First-principles data

MgO (magnesia) (Fm-3m, cubic), B–Sc complex (B_Mg–Sc_Mg), charge +2, Cs symmetry; r2SCAN; average B–O bond length over 3 bonds to the defect B: 1.407 Å; total spin magnetic moment: 0 μB